First-principles data

ωB97M-V//ωB97X-D3(BJ) run on gas-phase fragmentation of the IrOI⁻ anion to I⁻ and neutral IrO (remark: not checked against measurements; a ground state's spin is unsure) finished: 0 K dissociation energy = 2.48 eV
ωB97M-V//ωB97X-D3(BJ) run on gas-phase dissociation CuCl(py)⁺ → Cu(py) + Cl⁺, py: pyridine (remark: not checked against measurements; the double hybrid and the other functionals disagree) finished: 0 K dissociation energy = 9.59 eV
ωB97M-V//ωB97X-D3(BJ) run on gas-phase dissociation MoCp(NH2)2⁺ → MoCp(NH2) + NH2⁺ (remark: not checked against measurements; a ground state's spin is unsure) finished: 0 K dissociation energy = 8.30 eV
ωB97M-V//ωB97X-D3(BJ) run on Mn + OH⁻ dissociation channel of gaseous Mn(OH)⁻ (remark: not checked against measurements) finished: 0 K dissociation energy = 2.50 eV
ωB97M-V//ωB97X-D3(BJ) run on the gas-phase dissociation CHF2I⁺ → CHFI⁺ + F (remark: not checked against measurements) finished: 0 K dissociation energy = 3.22 eV
ωB97M-V//ωB97X-D3(BJ) run on gas-phase fragmentation of the AlCl₂(SH)⁻ anion to Cl⁻ and neutral AlCl(SH) (remark: not checked against measurements) finished: 0 K dissociation energy = 2.48 eV
ωB97M-V//ωB97X-D3(BJ) run on gas-phase dissociation Ta(iPr)F4⁺ → Ta(iPr)F3⁺ (rearranged) + F (remark: not checked against measurements) finished: 0 K dissociation energy = 3.73 eV
ωB97M-V//ωB97X-D3(BJ) run on dissociation of gaseous Si₃Cl₈⁻ into Si(SiCl₃)Cl₂⁻ and SiCl₃, parent molecule: octachlorotrisilane (remark: not checked against measurements) finished: 0 K dissociation energy = 1.60 eV
ωB97M-V//ωB97X-D3(BJ) run on the gas-phase dissociation NOI⁻ (in loosely held pieces) → NO⁻ + I (remark: not checked against measurements) finished: 0 K dissociation energy = 2.94 eV
ωB97M-V//ωB97X-D3(BJ) run on gas-phase dissociation SiH2(OEt)⁺ → SiH(OEt) + H⁺ (remark: not checked against measurements) finished: 0 K dissociation energy = 8.85 eV
ωB97M-V//ωB97X-D3(BJ) run on the gas-phase dissociation Rh(OAc)⁻ → Rh + OAc⁻ (remark: not checked against measurements; a ground state's spin is unsure; an atom's spin-orbit lowering may be too small) finished: 0 K dissociation energy = 1.42 eV
ωB97M-V//ωB97X-D3(BJ) run on the gas-phase dissociation Ru(EtCp)(dmpd)⁺ → Ru(dmpd)⁺ + EtCp, dmpd: 2,4-dimethylpentadienyl (remark: not checked against measurements) finished: 0 K dissociation energy = 4.45 eV
ωB97M-V//ωB97X-D3(BJ) run on gas-phase dissociation MoCl(OEt)⁺ → Mo(OEt) + Cl⁺ (remark: not checked against measurements) finished: 0 K dissociation energy = 10.01 eV
ωB97M-V//ωB97X-D3(BJ) run on OH elimination from gaseous ZnH(OH)⁺ yielding ZnH⁺ (remark: not checked against measurements) finished: 0 K dissociation energy = 1.55 eV
ωB97M-V//ωB97X-D3(BJ) run on gas-phase fragmentation of the GeI₄⁻ anion to I⁻ and neutral GeI₃ (remark: not checked against measurements) finished: 0 K dissociation energy = 1.94 eV
ωB97M-V//ωB97X-D3(BJ) run on As(SH)⁺(g) → As(g) + SH⁺(g) (remark: not checked against measurements) finished: 0 K dissociation energy = 4.77 eV